Computed values

[GGA-PBEsol] orthorhombic MgRuIn (space group No. 38): elastic Debye temperature θ_D = 357.7 K
[HSE] monoclinic Sr2CdGeN (space group No. 11): elastic Debye temperature θ_D = 270.2 K
[GGA-PBEsol] monoclinic Cu3PtZn (space group No. 15): elastic Debye temperature θ_D = 287.7 K
[GGA-PBEsol] monoclinic Mg4Sn2S3Se3 (space group No. 8): elastic Debye temperature θ_D = 334.4 K
[PET-OMat-S (machine-learned potential)] Sr3Ca3Zn2 (space group P2/m): elastic Debye temperature θ_D = 198.5 K
[GGA-PBEsol] rhombohedral KIrS2 (space group No. 166): elastic Debye temperature θ_D = 323.7 K
[r²SCAN] tetragonal Rb2PbBr2I2 (space group No. 139): elastic Debye temperature θ_D = 110.3 K
[LDA] AgCdPS4 (space group I-4): elastic Debye temperature θ_D = 216.0 K
[r²SCAN] orthorhombic Nb3Ru5Ni4 (space group No. 47): elastic Debye temperature θ_D = 484.1 K
[GGA-PBEsol] tetragonal Sr2PtH4 (space group No. 139): elastic Debye temperature θ_D = 280.3 K
[GGA-PBEsol] trigonal ScYAl2O6 (space group No. 164): elastic Debye temperature θ_D = 701.0 K
[PET-MAD-S 1.6 (machine-learned potential)] TiIr2 (space group Fd-3m): elastic Debye temperature θ_D = 354.8 K